Calculated properties

## the first intermediate in the aqueous cleavage of the Si-F bond of SiH2(SiH3)-F (a cluster model of silicon after a halogen's etch) by water, 3 further explicit waters, in pure water, associative path; at this point: adduct
B3LYP-D4/C-PCM results
Si(central)–F(leaving) bond length: 1.695 Å
new Si–O bond length: 2.249 Å
angle of the new bond relative to the bond to the leaving group: 175 deg

## a shorted capacitor of wurtzite Al0.67Sc0.33N (0001) between Al(111) electrodes, 8 cation planes thick, ordered alloy with zigzag chains of the rarer cation, fcc Al strained to fit the film, abrupt single-domain model, with 1/3 N added for each outermost cation at its top interface, polarized away from the top interface, planes counted from the interface that the polarization points away from
r²SCAN+rVV10 results
remark: not checked against measurements; an electrode reconstructed
out-of-plane polar off-centering of cations relative to anions in cation plane 7: 0.50 Å
out-of-plane polar off-centering of cations relative to anions in cation plane 8: 0.55 Å

## free-electron capture by gas-phase S₂F₁₀ with loss of neutral SF₅ to form SF₅⁻, parent molecule: disulfur decafluoride
PBE0-D3(BJ)//ωB97X-D3(BJ) results
remark: not checked against measurements
thermodynamic threshold (T = 0 K): -2.49 eV

## gas-phase reaction SbH2(NEt2) → SbH3 + EtN=CHMe
transition-state theory on r²SCAN-D4//PBE0-D3(BJ) results
remark: not checked against measurements
log10(k∞/s⁻¹) at 200 °C: -13.3
log10(k∞/s⁻¹) at 300 °C: -8.7
log10(k∞/s⁻¹) at 400 °C: -5.3

## a parallel bilayer of MoS2 with its upper layer shifted 5/12 of the cell's long diagonal from AbA AbA stacking, under a vertical pressure of 4 GPa, sites lettered from the bottom, anions in capitals, AbA BcB is at 1/3
r²SCAN+rVV10 results
remark: not checked against measurements
enthalpy relative to AbA BcB stacking: 20.05 meV per unit cell
vertical separation between the closest atomic planes of neighboring layers: 2.825 Å
ΔV (top vacuum − bottom vacuum): -69.2 mV

## amorphous HfF4, reaction Hf* + 4 F* + SiH4(g) → Hf vacancy + HfHF3(g) + SiH3F(g) at a top Hf atom (originally bonded to 6 F), 1.39 nm² cell
RPBE//r²SCAN+rVV10 results
remark: r2SCAN+rVV10 missed its lab check on which materials etch; one site of one small amorphous model
overall energy of reaction per atom etched: 1.72 eV

## bare (101̄0) face of GaN, Cl atom (in C2H6ClSi; bonded to Si, and to Ga of the surface) of reacted SiMe3Cl (split into C2H6ClSi (on Ga and N) and CH3 (on Ga)), coverage 1.01 per nm²
PBEsol ΔSCF on r²SCAN+rVV10 geometries results
remark: not checked against measurements; other products may be lower
Cl 2p3/2 core-electron binding energy (CEBE) shift referenced to Cl attached to Si in an isolated Si(CH3)3Cl molecule: -0.11 eV

## the gas-phase dissociative ionization e⁻ + GaCl2Br → GaClBr⁺ + Cl + 2 e⁻
CCSD(T)//ωB97X-D3(BJ) results
remark: not checked against measurements
thermodynamic threshold (T = 0 K): 12.07 eV

## one F atom on free-standing monolayer h-BN with a four-atom hole (one N and its three neighbours) whose 6 rim atoms are replaced by O
rev-vdW-DF2 on r²SCAN+rVV10 geometries results
remark: r2SCAN+rVV10 missed the one such barrier measured; partly strain, at r2SCAN+rVV10's lattice constant
barrier to cross the sheet from the site where it first adsorbs: 1.99 eV
energy of the penetration transition state with respect to the isolated atom: -0.20 eV
energy relative to ½ F2 (at the transition state for passing through): 0.98 eV
energy relative to an adatom on the pristine sheet (at the transition state for passing through): 1.89 eV

## Al(C2H5)Cp adsorbed on Al-terminated Al3Ta(110)
optB88-vdW//rev-vdW-DF2 results
remark: the same calculation in rev-vdW-DF2 missed its lab check
ΔEf (vs. Al(s), CH₄(g), H₂(g)): 6.05 eV

## gas-phase EI fragmentation CH₂Br₂ + e⁻ → [CH₂Br]⁺ + Br + 2e⁻
ωB97M-V//ωB97X-D3(BJ) results
thermodynamic threshold (T = 0 K): 11.25 eV

## the gas-phase dissociative electron attachment e⁻ + MoOClBr → MoOCl + Br⁻
B2GP-PLYP-D3(BJ)//ωB97X-D3(BJ) results
remark: not checked against measurements
thermodynamic threshold (T = 0 K): 0.65 eV

## gaseous FeCl2(CO)2, name: dicarbonyldichloroiron
ωB97M-V//ωB97X-D3(BJ) results
proportion of Fe 3d character in the extra electron's orbital in the optimised anion structure: 59 %
proportion of C 2p character in the extra electron's orbital in the optimised anion structure: 17 %
proportion of Cl 3p character in the extra electron's orbital in the optimised anion structure: 11 %
proportion of O 2p character in the extra electron's orbital in the optimised anion structure: 10 %
RMS radius of the excess-electron orbital in the relaxed anion: 1.6 Å

## Al/Ta co-substituted rutile TiO₂ (1 Al and 1 Ta per 8 f.u., each replacing one Ti), lowest arrangement found, stress-free, space group Cm, the ideal rutile cell's axes a ≤ b
PBEsol results
remark: the same calculation in PBEsol on the r2SCAN+rVV10 structure missed its lab check
high-frequency dielectric constant along a: 6.40
b-axis optical permittivity: 6.40
c-axis electronic dielectric constant: 7.46

## gas-phase ion-pair formation e⁻ + IrCp(CO)(N2) → IrCp(N2)⁻ + CO⁺ + e⁻
PBE0-D3(BJ)//ωB97X-D3(BJ) results
remark: not checked against measurements
thermodynamic threshold (T = 0 K): 15.66 eV

## methylated amorphous SiO₂ as a model for SiOCH, with 2.8 Si–CH₃ nm⁻² and 1.4 OH nm⁻², reaction O-H* + benzaldehyde → O-(benzaldehyde·H)*, 1.45 nm² cell, gas at 10 Pa
transition-state theory on r²SCAN+rVV10 results
remark: this method missed its lab check on sticking probabilities; a lower, reacted state exists; one patch of a glass that a learned potential made; the product can fall back, so it assumes a further step that takes 1 s; the slab may have a lower form
lg(r_net / s⁻¹) per site, competing pathways excluded, T = 150 °C: -11.0
lg(r_net / s⁻¹) per site, competing pathways excluded, T = 250 °C: -10.0
lg(r_net / s⁻¹) per site, competing pathways excluded, T = 350 °C: -10.6
lg(r_net / s⁻¹) per site, competing pathways excluded, T = 450 °C: -11.1

## amorphous In-Ga-Zn-O (In:Ga:Zn = 1:3:6), Ga atom (bonded to 4 O; 3.54 Å from the defect) at an O vacancy holding one H (charge -1; as H on metal; the missing O was bonded to 1 Ga and 3 Zn; nearest metals Ga at 1.7 Å, Zn at 2.0 Å, Zn at 2.7 Å, Zn at 3.1 Å and Zn at 3.2 Å)
r2SCAN results
remark: such values missed their lab check; a learned potential made the glass; it may ionize in a larger cell; metals trap two of the electrons, and in HSE06 such forms are almost never as stable as charge +1
⁷¹Ga quadrupole coupling constant (C_Q): 10.3 MHz
η (EFG): 0.54

## Zr₃Al in #221, (111) top surface, current along [10-1], single crystal with fully diffuse surfaces
r²SCAN + a Boltzmann size-effect model results
remark: not checked against measurements; its bulk resistivity comes from a calculation that missed its lab check
ρ(295 K) of a square wire, w = h = 5 nm: 60.7 micro-ohm cm
ρ(295 K) of a square wire, w = h = 10 nm: 48.1 micro-ohm cm
ρ(295 K) of a square wire, w = h = 20 nm: 41.7 micro-ohm cm

## gas-phase reaction Si(CH3)3(OCH3) + Si(OH)(OSiH3)3 → Si(CH3)3(OSi(OSiH3)3) + CH3OH, second reactant: a molecular model of a lone silanol; surface modeled: silica
r²SCAN-D4//ωB97X-D3(BJ) results
remark: not checked against measurements
ΔH of reaction at 298 K: -25.1 kJ mol⁻¹

## Os (osmium) in #194, one oxygen atom captured by a single vacancy, O next to 3 Os, including the vacancy's formation, O taken from H2O with release of H2
RPBE on rescaled r²SCAN geometries results
remark: not checked against measurements
solution energy without ZPE correction: 4.94 eV
energy of solution corrected for zero-point vibrations using r2SCAN frequencies: 4.74 eV

## gaseous SnCl3(NEtMe), name: trichloro(ethylmethylamido)tin
binary-encounter-Bethe (BEB) theory on Hartree-Fock orbitals with an ωB97M-V threshold results
remark: not checked against measurements
total ionisation cross section σ_ion for 70 eV electrons: 21.8 Å²
total ionisation cross section σ_ion for 100 eV electrons: 21.2 Å²
total ionisation cross section σ_ion for 200 eV electrons: 16.6 Å²
total ionisation cross section σ_ion for 500 eV electrons: 9.61 Å²
total ionisation cross section σ_ion for 1000 eV electrons: 5.79 Å²

## 3C-silicon carbide in #216, Co_C
r²SCAN with HSE06 band edges results
remark: a further charge may be stable; this method missed its lab check
q_max (stable charge states): 2 e
lowest stable net charge: 0.00 e

## bare Cu(111) surface, reaction [C5H7O2]* + Hf(OtBu)4 → OtBu* + [C5H7O2]Hf(OtBu)3* (Hf(OtBu)4 = tetrakis(tert-butoxo)hafnium) at a full inhibitor layer of acetylacetone (enol) (bound by Hacac → C5H7O2* + ½ H2; 2.7 per nm²), 1.48 nm² cell
optB88-vdW//r²SCAN+rVV10 results
remark: not checked against measurements; from a constrained structure, not a true saddle
ΔE‡ relative to the separated reactants: 0.20 eV
energy barrier with respect to the adsorbed state: 1.28 eV

## the first transition state in the aqueous cleavage of the Si-N bond of Si(OH)3-N(SiH3)2 (a cluster model of silicon nitride) by HF2⁻, 3 further explicit waters, etchant at 1 mol/L, associative path; at this point: Si-F forms
ωB97M-V/SMD//B3LYP-D4 results
Si–N(leaving group) Wiberg bond index: 0.71
q_IAO(central Si): 1.85 e
leaving-nitrogen IAO charge: -1.33 e
WBI(Si–F, forming): 0.23

## interstitial H in amorphous In-Ga oxide (In:Ga = 3:1), charge -1, as a hydroxyl whose O is bonded to Ga at 1.92 Å, Ga at 2.22 Å, In at 2.47 Å, with the next O 2.38 Å from H
r2SCAN results
remark: a learned potential made the glass; this method's wavenumbers just missed their lab check
harmonic O–H stretch wavenumber: 3694 cm⁻¹
O–H bond distance: 0.969 Å
net atomic charge of H from Bader analysis: 0.56 e

## CH2CCH2 adsorbed on Ni-terminated δ-Ni2Si(100) (axes b < a < c)
r²SCAN+rVV10//rev-vdW-DF2 results
remark: the same calculation in rev-vdW-DF2 missed its lab check
Ead (negative = bound): -1.97 eV
formation energy with CH₄(g) and H₂(g) as reference states: 3.23 eV

## otherwise clean Si(001)-2×1 with one P atom substituted at the nearest equivalent top-layer site that is not bonded to the site, reaction H* + H* → H2(g) (recombinative desorption) at the two atoms of one dimer (Si-H and Si-H), 2.36 nm² cell
RPBE//r²SCAN+rVV10 results
remark: r2SCAN+rVV10 missed its lab check on barriers
ΔE‡: 2.43 eV
reverse barrier from the adsorbed products: 0.68 eV

## product-complex minimum on the gas-phase potential energy surface for HfCl₄ + Si(OSiH₃)₃ → HfCl₃ + SiCl(OSiH₃)₃, doublet; second reactant: a molecular model of an E′ centre, which is a threefold Si with an unpaired electron; surface modeled: silica
ωB97X-D3(BJ) results
relative entropy at 298 K and 1 bar (vs. separated reactants): -186.2 J/(mol K)
d(Hf–O) of the additional bond between the reactants: 2.27 Å
Hf–O Mayer BO (additional inter-reactant bond): 0.31
Σq_Hirshfeld (atoms of reactant 1): -0.25 e
summed atomic spin populations Σρ_spin of the reactant 1 fragment: 0.90

## Si dangling bond (backed by two Si and one O) with B in place of the Si near the interface of HfO2/SiO2 on Si(001), 0.6 Å into the Si from interface 1, the upper (001) face of Si against SiO2
r2SCAN results
remark: one site in one model; not checked against measurements
passivation reaction energy (negative if exothermic) exchanging atoms with α-rhombohedral B and Si (Fermi level at mid-gap of Si): -0.28 eV

## Ir self-diffusion along the coincidence interface of Ir(111) with Al-terminated α-Al2O3(0001), matched at 3:1 surface cells, rotated by 30°, Al2O3 strained by -1.1% and -1.1%
r2SCAN results
remark: this method missed its lab check; an idealized interface; the cell's two interfaces act on each other across the thin layer
migration activation energy of Ir monovacancies along [1̄01]: 2.40 eV
migration activation energy of Ir monovacancies along [12̄1]: 2.40 eV
self-interstitial migration barrier along [1̄01] (Ir): 2.19 eV
self-interstitial migration barrier along [12̄1] (Ir): 2.19 eV

## ordered Ga₀.₁₂₅Al₀.₈₇₅N in #8, Mg_Al, an ordered alloy, on the 2a site with 4 N neighbours at a mean 1.90 Å
DD-RSH-CAM results
shortest Mg–N bond length, q = 0: 1.99 Å
displacement of Mg from the lattice site in charge state 0: 0.14 Å
shortest Mg–N bond length, q = -1: 2.02 Å
displacement of Mg from the lattice site in charge state -1: 0.01 Å

## amorphous In-Ga oxide (In:Ga = 1:5), Ga atom (bonded to 4 O at 1.81 to 1.86 Å), defect-free, quenched sample 1
r²SCAN with semicore states results
remark: such values missed their lab check; a learned potential made the glass
⁷¹Ga quadrupole coupling constant (C_Q): -20.5 MHz